Calculated properties

1. reactant complex of the gas-phase abstraction Rh(Me-amd)(CO)2 + Br → Rh(CH3NC(CH3)NCH2)(CO)2 + HBr, doublet; Me-amd: N,N'-dimethylacetamidinate: r2SCAN-D4//ωB97X-D3(BJ) (remark: not checked against measurements) enthalpy at 298 K relative to the separated reactants -151.4 kJ/mol